Simulation summary

rearranged amorphous Si3N4 with F and NH, one impact of a neutral 50 eV Ar atom, incident at 30° from the normal, on a line that passes 0.63 Å from N 1.0 Å below the top and 1.27 Å from H 0.8 Å below the top, slab at 0 K by r2SCAN molecular dynamics (remark: not checked against measurements; the slab is thin for this impact; one trajectory, not a mean; a learned potential made the glass) -> kinetic energy of the reflected Ar 2.43 eV, share of its energy that the reflected Ar keeps 4.9 %, exit angle of the reflected Ar (from the normal) 28 degrees, scattering angle of the reflected Ar (from its incident direction) 122 degrees
Au at the bcc Mo Σ5 (210)[001] symmetric tilt GB, substituting on the most open Mo site, one solute atom per 0.89 nm² by r2SCAN meta-GGA (remark: this method missed its lab check) -> segregation energy from a substitutional site in bulk Mo (negative if bound) -1.36 eV
ordered Mg0.75Cd0.25Te (#215), Rh substitutional on Mg, an ordered alloy, with the pure elements as reservoirs by r2SCAN+rVV10 with HSE06 band edges (remark: not checked against measurements) -> formation energy with Fermi level in mid gap 3.28 eV, most stable charge with Fermi level in mid gap 0.00 e
ZnSnO3 with an amorphous structure, reaction Zn-O + HCl → Zn-Cl + H-O of one molecule with one Zn-O bond, at one 2.01 Å bond picked for a low transition state, with the attacked Zn bonded to 4 O, and the leaving O to 2 Sn and 1 Zn at angles of 98° and 132° to the bond by PBE0-D3(BJ) on r2SCAN+rVV10 geometries (remark: a learned potential made the glass; the molecule falls apart with no barrier) -> theoretical gap of the cell at Γ (in the product) 3.07 eV